Simulation summary

rutile TiO2 with 2 Al for Ti and 1 O vacancy in 8 formula units, lowest arrangement found, (110) film strained 50% of the way to the lattice of RuO2, space group Cm by PBEsol (remark: not checked against measurements; the film keeps a shear from its dopants' order) => strain imposed on the film's plane through the basal lattice constant (positive if tensile) -0.90 %, strain imposed on the film's plane through lattice constant c (positive if tensile) 2.48 %
Al-substituted rutile TiO2 (8-f.u. supercell, 2 Al_Ti, 1 oxygen vacancy), lowest arrangement found, (101) film strained 50% of the way to the lattice of MoO2, space group P1 by PBEsol (remark: not checked against measurements; the film keeps a shear from its dopants' order) => strain imposed on the film's plane through the basal lattice constant (positive if tensile) 3.27 %, strain imposed on the film's plane through lattice constant c (positive if tensile) -2.96 %